Calculated properties

We ran r²SCAN+rVV10 on the 197Au Mössbauer spectrum of Fr2AuOH (space group P21/m) and found that its quadrupole splitting (Au) is -0.28 mm/s, its field gradient Vzz (Au) is -2.54 ×10²¹ V/m² and its field gradient's asymmetry (Au) is 0.51. When BaNi₂S₄ (space group P2₁/m) is calculated with HSE06 with spin–orbit coupling, the undoped Seebeck coefficient (best conducting, 900 K) is -452 μV/K, the undoped Seebeck coefficient (second, 900 K) is -395 μV/K and the undoped Seebeck coefficient (third, 900 K) is 139 μV/K. We ran r²SCAN with spin–orbit coupling on ScZr2Fe9 (space group R-3m) and found that its magnetic anisotropy constant is -0.56 MJ/m³ and its magnetic anisotropy energy is -0.067 meV per magnetic atom. We ran r²SCAN+rVV10 on LaAu₃(CN)₆·3H₂O (space group P6₃/mcm) and found that its quadrupole coupling size (Au) is 1082 MHz, its highest NQR line (Au) is 543 MHz and its field gradient Vzz (C) is -6.21 ×10²¹ V/m². When niobium replacing titanium (NbTi) in CsNaTiO₃ (space group Cmcm) is calculated with r²SCAN with HSE06 band edges (remark: further charges may be stable), the transition level above valence band (+1/0) is 4.22 eV and the transition level below conduction band (+1/0) is 0.94 eV. We ran DFT-HSE06 on interstitial Al in amorphous SrTiO3 (mean over sites) (remark: this method failed its lab check; a learned potential made the glass; only 1 of 6 sites gave a value) and found that its effective correlation energy U (charge +2) is -0.33 eV. We ran HSE06 with spin–orbit coupling on n-type carriers in Sr₅Bi₂OS (space group P4/mmm) and found that its Seebeck coefficient at 600 K (doping 1e+18 per cm³) is -484 μV/K, its Seebeck coefficient at 600 K (doping 1e+19 per cm³) is -290 μV/K, its Seebeck coefficient at 600 K (doping 1e+20 per cm³) is -126 μV/K and its Seebeck coefficient at 600 K (doping 1e+21 per cm³) is -64 μV/K. We ran r²SCAN+rVV10 on CsTlHgSe₂ (space group P2/c) and found that its field gradient Vzz (Hg) is -62.1 ×10²¹ V/m², its field gradient's asymmetry (Hg) is 0.07, its quadrupole coupling size (Hg) is 581 MHz and its highest NQR line (Hg) is 291 MHz. When P-43m Cu₃NbSe₄ (110) on C2/c ZrMo₂O₈ (001) is calculated with r²SCAN+rVV10, the work of separation is 0.35 J/m². We ran DFT-r2SCAN on Cu2C5NH4SBr (space group Pc) and found that its hole polaron mass is 1.7 m_e. When Ba₈MgIn₂ (space group C2/m) is calculated with DFT-r2SCAN, the field gradient Vzz (Mg) is 0.35 ×10²¹ V/m², the field gradient's asymmetry (Mg) is 0.54, the quadrupole coupling size (Mg) is 1.70 MHz, the highest NQR line (Mg) is 0.486 MHz, the field gradient Vzz (In) is -6.55 ×10²¹ V/m² and the field gradient's asymmetry (In) is 0.65. We ran DFT-r2SCAN on zinc-blende beryllium monoxide and found that its powder d is 0.18 pm/V, its largest d with pump and harmonic polarised alike is 0.24 pm/V and its Miller ratio is 0.023 pm/V. We ran r²SCAN with spin–orbit coupling on holes in Sb2TeSe2 (space group R-3m) (remark: The undoped crystal's own electrons and holes change the coefficient by 10 μV/K or more up to 10¹⁹ per cm³ at 600 K and up to 10²⁰ at 900 K, and the second set's often at heavier doping and lower temperature too. Those values, of which some even have their sign reversed, hang on the gap, and on giving electrons and holes the same relaxation time. r2SCAN usually makes a gap too narrow. HSE06 gives these bands a gap of 0.50 eV) and found that its Seebeck coefficient at 600 K (doping 1e+18 per cm³) is 177 μV/K. We ran r²SCAN+rVV10 with HSE06 band edges on iron replacing yttrium (FeY) in Y₃Au₃Bi₄ (space group I-43d) and found that its transition level above valence band (-1/-2) is 0.55 eV and its transition level below conduction band (-1/-2) is 0.20 eV. We ran r²SCAN with spin–orbit coupling on Rh₂VSi (space group I4/mmm) and found that its orbital moments (spins along c, V) is 0.015 μB. We ran DFT-r2SCAN on Y₂ScZn (space group P4mm) and found that its mean Bader charge (Y) is 0.57 e, its mean Bader charge (Sc) is 0.70 e and its mean Bader charge (Zn) is -1.73 e.